{"compound": "cleavage of the Ti-O bond in TiF3-OSi(OH)3 (a model cluster for Ti silicate) by aqueous H3PO4", "system": "3 added explicit waters, c(etchant) = 1 mol/L, via initial addition of the new group to the metal", "method": "r2SCAN-D4/SMD//B3LYP-D4", "remark": "this method missed its lab check; the change with temperature is unreliable; the metal has fewer neighbors than in many solids, so may react far more easily than its film; the metal may hold too few waters; ωB97M-V's barriers on metals are below measured ones; forms with a further bridge, which can be much lower, were left out", "log10 of the Eyring rate per bond in s⁻¹ (80 °C, 1 mol/L of etchant)": 5.2, "log10 of the Eyring rate per bond in s⁻¹ (160 °C, 1 mol/L of etchant)": 6.5}
{"compound": "HfO2(-111) (monoclinic, hydroxylated, 2.3 terminal OH + 2.3 bridging OH + 2.3 H2O per nm²)", "system": "Hf atom (bonded to 4 Cl, and to 2 O of the surface) of intact adsorbed HfCl4, surface concentration Γ = 0.76 nm⁻²", "method": "r2SCAN ΔSCF on r2SCAN+rVV10 geometries", "remark": "not checked against measurements; a bond of the surface opens; less sure for a transition metal in a compound", "core-level Hf 4f7/2 binding-energy shift (relative to Hf bonded to 4 Cl in gaseous HfCl4) [eV]": -2.31, "initial-state part of the Hf 4f7/2 shift (relative to Hf bonded to 4 Cl in gaseous HfCl4) [eV]": -1.12, "final-state (screening) part of the Hf 4f7/2 shift (relative to Hf bonded to 4 Cl in gaseous HfCl4) [eV]": -1.19}
{"compound": "bare (10-10) surface of wurtzite ZnO", "system": "reaction WF5* → WF4* + F* (further dissociation; following WF6 → WF5* + F*; the grafted W is bonded to one O of the surface), surface supercell of 1.34 nm²", "method": "HSE06-D3(BJ)//r2SCAN+rVV10", "remark": "not checked against measurements", "activation barrier (from an intermediate) [eV]": 0.48, "reverse barrier (from an intermediate) [eV]": 0.46}
{"compound": "Ge(100)-(2×1):H,OH with one of each on every dimer and all OH along the same edge of the row", "system": "surface O atom (bonded to Ge, and to Al of the adsorbate; 0.1 Å above the adsorbate-free surface's top heavy atom) beside the adsorbed product of the step O-H* + AlCl3 → O-AlCl2* + HCl, surface concentration Γ = 0.78 nm⁻²", "method": "HSE06 ΔSCF on r2SCAN+rVV10 geometries", "remark": "its lab check passed, but had no case like this; the product may have lower forms", "core-level O 1s binding energy (from the vacuum level of the adsorbate-free surface, calibrated to one measured line) [eV]": 534.62}
{"compound": "interstitial W atom in a-SiC:H with 42% H", "system": "charge state 0, ground-state site in each structural model, averaged over models", "method": "PBEsol on r2SCAN geometries", "remark": "not checked against measurements; the glass is a bond-switching model", "solution energy (against bulk W) [eV]": 2.91, "solution energy (against a free W atom) [eV]": -6.24}
{"compound": "bilayer of GaSe-type GaInS2 (S-In-Ga-S from the bottom) on GaSe-type GaInS2 (S-Ga-In-S from the bottom) sliding from AbbA BaaB to AbbA CbbC stacking", "system": "sites labeled bottom to top, uppercase for anions and lowercase for cations", "method": "r2SCAN+rVV10", "remark": "not checked against measurements; the shear stress is rough", "peak interlayer shear stress (out of AbbA BaaB stacking) [MPa]": 311}
{"compound": "bare (0001)-oriented α-Al2O3 substrate", "system": "ordered monolayer of the carboxylic acid C12H25NO2 (R-COOH → RCOO* + H*, R = 11-aminoundecyl, H* on a surface anion), surface density 5.11 molecules per nm², 1 in each cell", "method": "r2SCAN+rVV10 on rev-vdW-DF2 geometries", "remark": "not checked against measurements", "reaction energy per molecule (from the uncoated surface and the gas, negative if favourable) [eV]": -3.22}
{"compound": "single Zr adatom at a close-packed step of Ta(110)", "method": "transition-state theory on RPBE with PBEsol's prefactor", "remark": "the same calculation in r2SCAN+rVV10 missed its lab check on barriers", "rate per path of descending the step by a hop (25 °C) [s⁻¹]": 2e-13, "rate per path of descending the step by a hop (100 °C) [s⁻¹]": 2.1e-08, "rate per path of descending the step by a hop (250 °C) [s⁻¹]": 0.012, "rate per path of descending the step by a hop (400 °C) [s⁻¹]": 18}
{"compound": "cubic Y2O3", "system": "oxygen vacancy adjacent to a substitutional aluminum impurity at the yttrium site, C1-symmetric defect with net charge 0", "method": "HSE06 at r2SCAN's lattice", "mean distance from Al to 3 O neighbours (for the defect's Al) [Å]": 1.863}
{"compound": "regular Si-O bond near the interface of SiO2 on the polar faces of 4H-SiC (model 3)", "system": "0.2 Å into the amorphous SiO2 from interface 1, the Si face, (0001), of 4H-SiC against SiO2, total charge 0, reaction: Si-O + NH3 → Si-NH2 + H-O", "method": "HISS", "remark": "one path at one site in one model; the bonds that change differ from those named; not checked against measurements", "forward barrier [eV]": 2.23, "reverse barrier [eV]": 1.19, "reaction energy (final less initial state) [eV]": 1.04}
{"compound": "Re_2 on clean distorted-cubic TaN(100)", "method": "PBEsol", "remark": "a soft, vacancy-free slab, unlike the real crystal; the same calculation in r2SCAN+rVV10 missed its lab check; reactions weren't searched for, so a lower one may exist", "energy of a form that breaks surface bonds, relative to the lowest intact form [eV]": -1.07}
{"compound": "monolayer of WSe2", "system": "one impact of a neutral 50 eV Ar atom, incident along the normal, aimed at a point 0.1 Å from the middle of the widest gap between the top atoms, on a line that passes 1.81 Å from Se at the top and 1.94 Å from Se at the top, slab at 0 K, depths below the host's highest atom, negative above it", "method": "r2SCAN molecular dynamics", "remark": "one trajectory, not a mean", "distance from the projectile to its nearest atom (at 0.8 fs) [Å]": 3.87, "distance from the projectile to its nearest atom (at 5 fs) [Å]": 3.31, "distance from the projectile to its nearest atom (at 9.2 fs) [Å]": 2.79, "distance from the projectile to its nearest atom (at 13.5 fs) [Å]": 2.34, "distance from the projectile to its nearest atom (at 18 fs) [Å]": 2.02, "distance from the projectile to its nearest atom (at 19.9 fs) [Å]": 1.94}
{"compound": "amorphous oxide of Ga and Zn in the atomic ratio 1:1", "system": "Ga atom (bonded to 4 O at 1.81 to 1.90 Å) (the 3rd highest in coupling of 3 such), defect-free, melt-quenched sample 3", "method": "LAK on r2SCAN geometries", "remark": "such values missed their lab check; a learned potential made the glass", "quadrupole coupling C_Q of ⁷¹Ga [MHz]": 15.2}
{"compound": "BN", "space_group": "F-43m", "system": "nitrogen vacancy adjacent to a substitutional oxygen impurity at the nitrogen site, charge +1, spin 1/2, about Cs symmetry, nucleus: N with 4 B at 1.54 to 1.56 Å, 2.54 Å from the atom with the most spin, mean of 2 alike", "method": "r2SCAN on HSE06 geometries", "remark": "this charge is never the stable one", "net spin on the atom (in its Voronoi cell) [electrons]": 0.033}
{"compound": "gaseous BMe2(tBu)", "system": "name: (tert-butyl)dimethylborane", "method": "B2GP-PLYP-D3(BJ)//ωB97X-D3(BJ)", "vertical ionization energy [eV]": 9.69, "adiabatic ionization energy [eV]": 8.69}
{"compound": "SnO2", "space_group": "P4_2/mnm", "system": "rutile structure, shear on the (010) plane in the [001] direction, remaining stresses relaxed to zero", "method": "r2SCAN", "remark": "not checked against measurements; another distortion may set in much earlier", "engineering shear strain at the peak stress [%]": 43.8}
{"compound": "SiHI3 on Ni-terminated δ-Ni2Si(100) (b < a < c setting) with 15.3 Si nm⁻² preadsorbed", "system": "A = 1.05 nm²", "method": "r2SCAN+rVV10//rev-vdW-DF2", "remark": "the same calculation in rev-vdW-DF2 missed its lab check on clean surfaces", "adsorption energy (negative if bound) [eV]": -0.74}
{"compound": "polar orthorhombic (Pca21) HfO2 with Y on 3.12% of the cation sites and F on 1.56% of the anion sites", "system": "zero pressure, one Hf31YO63F SQS", "method": "r2SCAN+rVV10", "remark": "not checked against measurements", "Hill bulk modulus [GPa]": 226, "Hill shear modulus [GPa]": 119}
{"compound": "amorphous In-Ga-Zn oxide (In:Ga:Zn = 1:3:2)", "system": "Ga atom (bonded to 4 O and 1 H; to 4 O without the defect; 1.79 Å from the defect) at an O vacancy holding two H (charge 0; as two H on metals; the missing O was bonded to 1 Ga and 3 Zn; nearest metals Zn at 1.7 Å, Zn at 2.0 Å, Ga at 2.3 Å, Zn at 2.9 Å and Ga at 3.2 Å)", "method": "r2SCAN", "remark": "not checked against measurements; a learned potential made the glass; with the core hole its sign may differ", "initial-state Ga 1s binding-energy shift (relative to its element's mean in the defect-free film) [eV]": -0.16, "initial-state Ga 1s binding-energy shift (relative to the same atom without the defect) [eV]": -0.17}
{"compound": "(100) HfF4 with one additional HfF4 unit", "system": "reaction Hf* + 4 F* + 4 Si(CH3)3(OCH3)(g) → Hf(OCH3)4(g) + 4 SiF(CH3)3(g) at the added Hf atom (originally bonded to 6 F), cell area 1.52 nm²", "method": "r2SCAN+rVV10", "remark": "this method missed its lab check on which materials etch", "overall reaction energy per atom removed [eV]": 1.81}
{"compound": "substitutional chlorine impurity (Cl_O) in amorphous In-Ga-Zn-O of composition In:Ga:Zn = 4:2:3", "method": "HSE06", "remark": "a learned potential made the glass; not checked against measurements; some of its traps are shallow in r2SCAN, and may ionise in a larger cell", "standard deviation over sites of the transition level (+1/-1) [eV]": 0.13}
{"compound": "H3O⁺-promoted hydrolysis of the Si–O bond in the Sn silicate model cluster SiF3-OSn(OH)3 in water", "system": "3 additional explicit water molecules, 1 M etchant, associative mechanism", "method": "r2SCAN-D4/SMD//B3LYP-D4", "remark": "this method missed its lab check; the change with temperature is unreliable; a structure keeps a stray imaginary mode; the metal has fewer neighbors than in many solids, so may react far more easily than its film; the metal may hold too few waters; forms with a further bridge, which can be much lower, were left out", "log10 of the Eyring rate per bond in s⁻¹ (80 °C, 1 mol/L of etchant)": 7.6, "log10 of the Eyring rate per bond in s⁻¹ (160 °C, 1 mol/L of etchant)": 8.3}
{"compound": "ZrSiO4", "space_group": "I41/amd", "system": "F on O's site next to N on O's site, charge +1, spin 1/2, about Cs symmetry, nucleus: Si with 3 O at 1.62 to 1.63 Å and 1 N at 1.74 Å, 1.74 Å from the atom with the most spin", "method": "HSE06", "net spin on the atom (in its Voronoi cell) [electrons]": 0.014, "net s spin on the atom (in its PAW sphere) [electrons]": -0.004, "net p spin on the atom (in its PAW sphere) [electrons]": -0.005, "net d spin on the atom (in its PAW sphere) [electrons]": 0.008}
{"compound": "SnS2", "space_group": "P-3m1", "system": "1T, tension along [10-10], other stresses relaxed", "method": "r2SCAN+rVV10", "remark": "past the first instability in r2SCAN+rVV10", "strain energy (at 15% tensile strain) [meV/atom]": 138.3, "strain energy (at 17.5% tensile strain) [meV/atom]": 173.8, "strain energy (at 18.8% tensile strain) [meV/atom]": 191.3, "strain energy (at 20% tensile strain) [meV/atom]": 208.3}
{"compound": "B-Ta2O5", "space_group": "C2/c", "system": "Co on Ta's site", "method": "HSE06", "distance from the Co atom to its nearest neighbour, O (charge +6) [Å]": 1.75, "displacement of the Co atom from the lattice site (charge +6) [Å]": 1.07, "distance from the Co atom to its nearest neighbour, O (charge +4) [Å]": 1.73, "displacement of the Co atom from the lattice site (charge +4) [Å]": 0.79, "distance from the Co atom to its nearest neighbour, O (charge -1) [Å]": 1.82, "displacement of the Co atom from the lattice site (charge -1) [Å]": 0.07}
{"compound": "the reaction Ni(EtCp)2* → Ni(EtCp)* + (EtCp)* on Al/Ni-terminated NiAl(110) precovered with 1.8 CH3CH(CH2)CH3 per nm²", "system": "1.64 nm² cell", "method": "RPBE//rev-vdW-DF2", "remark": "DFT didn't follow the whole path", "energy of the transition state relative to the gas-phase reactant [eV]": 1.64}
{"compound": "intermediate in the aqueous cleavage of the Si-O bond of Si(OH)3-OTi(OH)3 (a cluster model of a silicate of Ti) by HF", "system": "3 further explicit waters, etchant at 1 mol/L, associative path; at this point: adduct", "method": "B3LYP-D4/C-PCM", "Si-O distance (bond to the leaving group) [Å]": 1.748, "Si-F distance (new bond) [Å]": 1.744, "angle between the new bond and the bond to the leaving group [degrees]": 179}
{"compound": "polar orthorhombic (Pca21) HfO2 with Sc on 6.25% of the cation sites and V on 6.25% of the cation sites", "system": "zero stress, single Hf28Sc2V2O64 SQS, lowest-energy unconstrained switching path found, 32 f.u. reversed", "method": "r2SCAN+rVV10", "remark": "not checked against measurements", "switching barrier [meV per formula unit]": 27.9}
{"compound": "GaN(0001) with 0.75 ML Cl (relative to top-layer Ga)", "system": "reaction Ga* + Cl* + HI(g) → GaI* + HCl(g) at a top Ga atom (originally bonded to 3 N and 2 Cl), cell area 1.05 nm²", "method": "r2SCAN+rVV10", "remark": "not checked against measurements; the polar slab has an unscreened field", "reaction energy of the ligand's uptake [eV]": -0.19}
{"compound": "PdSi", "space_group": "Pnma", "system": "MnP-type structure, axes b < a < c, in shear on (001) along [010], other stresses relaxed", "method": "r2SCAN", "remark": "the structure may change to another form before the highest stress", "stiffness of the softest long-wavelength acoustic wave (at 14% shear strain) [GPa]": 9.0}
{"compound": "zinc blende GaAs", "system": "gallium-on-arsenic antisite defect adjacent to a substitutional boron impurity at the gallium site, charge -1, spin 1/2, about Cs symmetry, nucleus: Ga with 4 As at 2.46 to 2.47 Å, 6.21 Å from the atom with the most spin, mean of 2 alike", "method": "HSE06", "remark": "the isotropic part lacks core polarization", "principal ⁶⁹Ga hyperfine value (smallest in size) [MHz]": 43.9, "principal ⁶⁹Ga hyperfine value (middle in size) [MHz]": 45.1, "principal ⁶⁹Ga hyperfine value (largest in size) [MHz]": 66.4}
{"compound": "amorphous multicomponent oxide with In, Ga and Zn cations in a mole ratio of 3:1:2", "system": "O atom (bonded to 1 In, 1 Ga and 1 Zn; to 1 In, 1 Ga and 2 Zn without the defect; 4.00 Å from the defect) at interstitial H (charge -1; as a hydroxyl; nearest metals Ga at 2.3 Å, Zn at 2.5 Å, In at 2.6 Å, In at 2.8 Å and Zn at 2.8 Å)", "method": "r2SCAN", "remark": "such values missed their lab check; a learned potential made the glass; it may ionize in a larger cell; metals trap two of the electrons, and in HSE06 such forms are almost never as stable as charge +1", "quadrupole coupling C_Q of ¹⁷O [MHz]": 4.76, "field-gradient asymmetry η": 0.34}